First-principles data

Rh6NiAl5 (No. 65), (010) slab, 12.6 Å thin film by GGA-PBEsol -> WF 4.95 eV
PdBr3 (No. 12), isolated sheet, 2L by r2SCAN+D3(BJ) -> WF 5.97 eV
Li3LuBr6 (No. 5), neutral V_Li (site 3 of 3), 30-atom cell, chemical potentials of the pure elements by r²SCAN -> formation enthalpy 4.47 eV
W2Mo (Cmcm), (001) surface, 11.1 Å film by vdW-DF2 (remark: doubtful) -> density of states N(E) averaged over approximately E_F ± 0.2 eV 0.751 states/eV per atom